Calculated properties

compound & space group & system & functional & remark & result \\
\hline
Rh thermal ALD process [RhCl(CO)2]2/N2H4 on Rh(111) & - & doses: 10 Pa for 2 s then 100 Pa for 10 s, with 5 s purges & a mean-field microkinetic model on r²SCAN+rVV10//rev-vdW-DF2 (worse than guessing on published processes) & this model missed its lab check; the model has no sink for the precursor's carbon, so any that stays limits growth; the slab's lower magnetic state isn't used; unlimited, CVD-like growth from an endless supply of gas & net Rh atom uptake per ALD cycle at 400 °C 17 atoms/nm² \\
CH3CH(CH2)NCHCH* → CH3CH(CH)NCHCH* + H* on the Ni/Si-terminated NiSi(010) surface (lattice parameters b < a < c) & - & - & rev-vdW-DF2 & not checked against measurements & surface reaction energy ΔE, each adsorbate in its own cell 0.51 eV \\
amorphous Al2SiO5 & - & reaction Al-O + NH3 → Al-NH2 + H-O of one molecule with one Al-O bond, at one 1.72 Å bond picked for a low transition state and for a low product, with the attacked Al bonded to 4 O, and the leaving O to 2 Al at an angle of 169° to the bond & r²SCAN on r²SCAN+rVV10 geometries & barely checked against measurements; a learned potential made the glass; other bonds change too; probably about 0.2 eV too low, to judge by coupled cluster on molecules; the search is unsure in glasses with a metal; the attacked bond doesn't fully break & TS energy (relative to the isolated molecule and bare glass) -0.12 eV \\
Zn2SnO4 (P4122) doped with Sb on 6.25% of the Sn sites (7.7×10²⁰ cm⁻³) & - & periodic dopants in the neutral charge state, lattice vectors of the r2SCAN-relaxed undoped host, spin-orbit effects omitted & DFT (r2SCAN) & the same calculation in HSE06 missed its lab check & Burstein–Moss shift of the undoped host at the same electron concentration in the rigid-band approximation 0.963 eV; optical mass m_opt of the unperturbed host bands filled to the same electron concentration 0.399 m_e; unscreened Drude plasma frequency of the pure host with equivalent rigid-band electron doping 1.63 eV \\
wurtzite AlN & - & Ag_Al, charge +1, spin 3/2, about C3v symmetry, nucleus: N with 3 Al at 1.88 to 1.90 Å and 1 Ag at 2.12 Å, 2.12 Å from the atom with the most spin, mean of 3 alike & hybrid DFT (HSE06) & - & spin-up minus spin-down p occupation in the atom's PAW sphere 0.353 electrons \\
amorphous 1:3:6 indium-gallium-zinc oxide & - & O atom (of a hydroxyl; neighbours Ga at 1.89 Å (which has 4 O), Zn at 2.10 Å (5 O), Zn at 2.21 Å (4 O); H at 0.977 Å; 0.98 Å from the defect) at interstitial H (charge +1; as a hydroxyl; nearest metals Zn at 2.3 Å, Ga at 2.5 Å, Ga at 2.6 Å, Zn at 2.7 Å and Ga at 3.1 Å) & LAK on r²SCAN geometries & such values missed their lab check; a learned potential made the glass & C_Q(¹⁷O) -6.02 MHz; ηQ 0.33 \\
H loss from cyclo[C(CH3)(NCH3)N(CH3)SiH]* to the surface, giving cyclo[C(CH3)(NCH3)N(CH3)Si]* + H*, on Ni(111) & - & - & optB88-vdW//rev-vdW-DF2 & the same calculation in rev-vdW-DF2 missed its lab check; no saddle was found on the path & Ea along the proposed path (from the adsorbed reactant) 0.00 eV \\
amorphous 3:1:1 indium-gallium-zinc oxide & - & O atom (neighbours Zn at 1.84 Å (which has 4 O), In at 2.01 Å (5 O), In at 2.06 Å (5 O); 2.86 Å from the defect) at an O vacancy holding one H (charge +1; as H on metal; the missing O was bonded to 2 In, 1 Ga and 1 Zn; nearest metals Ga at 1.8 Å, Zn at 2.3 Å, In at 2.6 Å, In at 2.9 Å and In at 3.1 Å) & LAK ΔSCF on r²SCAN geometries & not checked against measurements; a learned potential made the glass; without the cell's charged background, about 0.2 eV higher per unit of positive charge & O 1s core-level shift (CLS) from the mean O binding energy in the pristine film -0.12 eV \\
the reaction Al(CH3CH(CH2)CH3)2* + CuCl* → Al(CH3CH(CH2)CH3)2Cl* + Cu* on Al/Cu-terminated η2-CuAl(001) (axes b < c < a) & - & - & harmonic transition-state theory on optB88-vdW//rev-vdW-DF2 & the same calculation in rev-vdW-DF2 missed its lab check on barriers & 200 °C forward rate constant per site at unit coverages, log10(k/s⁻¹) 9.7; 300 °C forward rate constant per site at unit coverages, log10(k/s⁻¹) 10.2; 400 °C forward rate constant per site at unit coverages, log10(k/s⁻¹) 10.6; log10(k_rev/s⁻¹) at 300 °C, per site at unit coverages 9.3 \\
the reaction Ru(C6H6)(chd)* → Ru(cyclo[CCHCHCHCHCH])(chd)* + H* on Ru(10-15) & - & chd: 1,3-cyclohexadiene & harmonic transition-state theory on rev-vdW-DF2 & this method missed its lab check on barriers; an adsorbate's ring lies on the surface, and has nearly left its metal & lg(k_fwd/s⁻¹) at 200 °C 11.7; lg(k_fwd/s⁻¹) at 300 °C 12.0; lg(k_fwd/s⁻¹) at 400 °C 12.2; log10(k_rev/s⁻¹) at 300 °C, per site at unit coverages -6.0 \\
monoclinic HfO2 & - & Zr_Hf-W_Hf pair, net charge +2 e & DFT (r2SCAN) & - & Bader effective charge of an individual Hf atom at a distance of 4.1 Å from the defect center 2.66 e; Bader effective charge of an individual Hf atom at a distance of 4.5 Å from the defect center 2.66 e; Bader effective charge of an individual Hf atom at a distance of 4.7 Å from the defect center 2.67 e \\
N vacancy near the interface of Si3N4 on polar GaN surfaces & - & interface 1 (Si3N4 on Ga-polar GaN(0001)), 1.4 Å into the GaN & HISS & one site in one model; the defect moves or rebonds away from this site; the same calculation in HSE06 missed its lab check & (+1/-1) charge transition level above the VBM of GaN 3.06 eV \\
Aurivillius-phase SrBi2Ta2O9 & Cmc2_1, #36 & C_Sr & DD-RSH-CAM & - & nearest-neighbor C-O distance (charge state +2) 1.25 Å; off-center distance of the C dopant, charge state +2 1.68 Å; nearest-neighbor C-O distance (charge state 0) 1.14 Å; off-center distance of the C dopant, charge state 0 0.71 Å \\
sapphire (Al2O3) & - & H_i-C_O pair, overall spin moment 0 μB when the defect charge is +1, 1 μB when it is 0 & HISS & a lower electronic state was found; such values missed their lab check & vertical PL energy, conduction band electron captured by the defect at q = +1 1.01 eV; vertical photoionization energy for electron emission from charge state 0 8.42 eV; vertical emission energy for radiative hole capture at charge state 0 1.03 eV; E_abs for hole photoemission to the valence band from q = +1 (vertical) 8.44 eV \\
hexagonal BN & - & V_N-C_B pair, -2 charge state, lattice parameters fixed at experimental values & DFT (r2SCAN) & such values missed their lab check & initial-state N 1s core-level binding energy shift relative to the pristine crystal for an atom 1.4 Å from the defect center -3.08 eV; initial-state N 1s core-level binding energy shift relative to the pristine crystal for an atom 1.9 Å from the defect center -1.17 eV; initial-state N 1s core-level binding energy shift relative to the pristine crystal for an atom 2.4 Å from the defect center -1.82 eV; initial-state N 1s core-level binding energy shift relative to the pristine crystal for an atom 2.7 Å from the defect center -1.44 eV; initial-state N 1s core-level binding energy shift relative to the pristine crystal for an atom 2.9 Å from the defect center -2.32 eV; initial-state N 1s core-level binding energy shift relative to the pristine crystal for an atom 3.3 Å from the defect center -1.68 eV \\
bimolecular oxidative-addition reaction between RhCl(CO)2(g) and Cl2(g) producing RhCl3(CO)2(g) & - & - & PW6B95-D3(BJ)//ωB97X-D3(BJ) & the same calculation in ωB97M-V missed its lab check on transition metals' reaction enthalpies & ΔrH(298 K) -138.1 kJ mol⁻¹ \\
zinc-blende CdTe & F-43m, #216 & I_Te & hybrid DFT (HSE06) & this method missed its lab check & highest stable charge state 1 e; lowest stable net charge 0.00 e \\
bare, unpassivated (100) TiN & - & Cl atom (in Cl2Si; bonded to Si, and to Ti of the surface; one of 2 alike) of the adsorbed product of the step SiCl3* → SiCl2* + Cl* (earlier: Si2Cl6 dissociates at its bond to SiCl3; SiCl3 = trichlorosilyl), adsorbed at a surface density of 0.86 × 10¹⁴ per cm² & RPBE ΔSCF on r²SCAN+rVV10 geometries & its lab check passed, but had no case like this; the program warned about the relaxation's electronic state; the product may have lower forms & Cl 2p3/2 core-level binding energy relative to EF (calibrated against one experimental peak) 199.73 eV \\
C-type Y2O3 & - & V_O-N_O pair, charge 0, spin 1/2, about C1 symmetry, nucleus: O with 4 Y at 2.23 to 2.30 Å, 2.23 Å from the atom with the most spin & hybrid DFT (HSE06) & - & spin-up minus spin-down p occupation in the atom's PAW sphere 0.007 electrons \\
amorphous Ga2O3 & - & Ga atom (bonded to 4 O at 1.85 to 1.92 Å), defect-free, quenched sample 6 & LAK on r²SCAN geometries & such values missed their lab check; a learned potential made the glass & ⁷¹Ga quadrupole coupling constant (C_Q) 7.6 MHz \\
Ru/graphene (single adatom) at 1.5% biaxial tension & - & - & transition-state theory on r²SCAN+rVV10 & this method missed its lab check on barriers & per-path rate constant for hopping in the lowest-barrier direction at 25 °C 4600 s⁻¹; per-path rate constant for hopping in the lowest-barrier direction at 100 °C 360000 s⁻¹; per-path rate constant for hopping in the lowest-barrier direction at 250 °C 5.1e+07 s⁻¹; per-path rate constant for hopping in the lowest-barrier direction at 400 °C 8e+08 s⁻¹ \\
isolated Al adatom on monolayer WS2 under 3% biaxial tensile strain & - & - & rev-vdW-DF2 & the same calculation in r2SCAN+rVV10 missed its lab check on barriers & lowest hopping diffusion barrier 0.246 eV \\
F interstitial at the Σ5 (210)/[001] symmetric tilt GB in NiSi2 (fluorite structure) & - & 1.30 nm² per solute atom & DFT (r2SCAN) & not checked against measurements; it's nearly two separate defects in one place; the cut leaves faces that lie above the crystal's plain ones; a host atom has crossed to the other face & Rice-Wang change in cleavage work per impurity atom (negative when embrittling), impurity left in place on cleavage -0.57 eV; ΔW_sep per unit area, no solute redistribution after cleavage -0.07 J m⁻²; free-surface segregation energy of an interstitial solute in bulk NiSi2, solute at its post-cleavage position without relocation (negative if favourable) -2.90 eV \\
parallel bilayer of H-WTe2 on SnS2 in AbC BcB stacking & - & bottom-up stacking notation, uppercase anions, strained into a commensurate 1×1 cell & optB86b-vdW & not checked against measurements; rough, as the gap is nearly or fully closed; sensitive to the choice of valence shells & energy relative to AbC AbA stacking -10.52 meV per unit cell; vdW gap d_vdW (atomic plane to atomic plane) 3.142 Å \\
tetragonal Ru2Al3 intermetallic & I4/mmm, #139 & Mn_Ru, element-rich limits at μi = μi(pure element) or where a vacancy formation energy reaches zero, other compounds neglected & DFT (r2SCAN) & not checked against measurements & Mn impurity formation energy in the Ru-rich limit, referenced to bulk Mn 0.87 eV; Mn impurity formation energy in the Al-rich limit, referenced to bulk Mn -1.05 eV \\
the reaction Mo(CO)6* → Mo(CO)5* + CO* on Mo/N-terminated β-Mo2N(001) & - & - & optB88-vdW//rev-vdW-DF2 & this method puts whole depositions too far uphill & surface reaction energy ΔE, each adsorbate in its own cell -1.38 eV \\
commensurately grown Si0.5Ge0.5 on the (001) surface of silicon & - & Ge atom (bonded to 2 Si at 2.41 to 2.49 Å and 1 Ge at 2.47 Å; 2.0 Å from the defect's centre; 6.2 Å into the Si0.5Ge0.5 from the interface) at a Ge vacancy (charge -1; spin moment 1 μB; 4.9 Å into the Si0.5Ge0.5 from the interface) in a stack & PBEsol ΔSCF on HSE06 geometries & atoms' shifts narrowly missed their lab check; one small model of the interface; the mean of any spin-split line & Ge 2p binding energy shift referenced to the average in the interior of defect-free Si0.5Ge0.5 -0.72 eV \\
wurtzite ZnO & P63mc & N on O's site next to Na on Zn's site, charge -1, spin 1/2, about C3v symmetry, nucleus: O with 3 Zn at 1.91 to 1.92 Å and 1 Na at 2.17 Å, 3.6 Å from the atom with the most spin, mean of 3 alike & PBEsol on HSE06 geometries & - & ¹⁷O isotropic hyperfine coupling constant -0.26 MHz; ¹⁷O dipolar hyperfine coupling T (A∥ = a_iso + 2T) -1.34 MHz; ¹⁷O nuclear quadrupole coupling e²Qq/h 3.92 MHz; Voronoi atomic spin population ρ 0.007 electrons \\
(10-10) α-quartz SiO2 bearing 7.6 vicinal OH groups per nm² & - & etch step (*O)3Si(OH) + HF(g) + NH3(g) → (*O)3SiF + H2O(g) + NH3(g) (HF replacing OH, with NH3 as the proton's relay), computational cell spanning 1.31 nm² in the surface plane & HSE06-D3(BJ)//r²SCAN+rVV10 with a CCSD(T) cluster correction & r2SCAN+rVV10 missed its lab check on barriers; a higher saddle may lie on the way; the saddle covers only a later part of the step; the saddle covers only part of the step & ΔE‡_rev (adsorbed products → TS) 0.82 eV \\
tetragonal tungsten silicide (WSi2) & I4/mmm, #139 & N_i diffusion & DFT (r2SCAN) & not checked against measurements & diffusion barrier in the (001) plane without zero-point correction 0.92 eV; ZPE-corrected diffusion barrier in the (001) plane 0.89 eV \\
bare Pt(111) surface & - & ordered monolayer of the phosphonic acid C4H11O3P (R-PO(OH)2 → RPO3H* + ½ H2, R = butyl), packing density 4.28 molecules/nm², 2 per supercell & BEEF-vdW on rev-vdW-DF2 geometries & not checked against measurements & reaction energy per molecule relative to the uncoated surface and gas-phase molecules (negative = favorable) -0.50 eV; work function of the bare surface 5.92 eV \\
sublimation 1/2 Hf2(C8H14NO2)2(OiPr)6(s) → HfC17H35NO5(g) (C8H14NO2 has SMILES COCCN=C(C)C=C(C)[O-]) & - & hypothetical P-1 molecular crystal with the packing of its Zr counterpart, primitive cell with Z = 1 & r²SCAN+rVV10//rev-vdW-DF2 & the same calculation in rev-vdW-DF2 missed its lab check on differences between like compounds & E_sub (no ZPE or thermal corrections) 182.1 kJ mol⁻¹; molar sublimation enthalpy Δ_subH_m(298 K) 176.5 kJ mol⁻¹ \\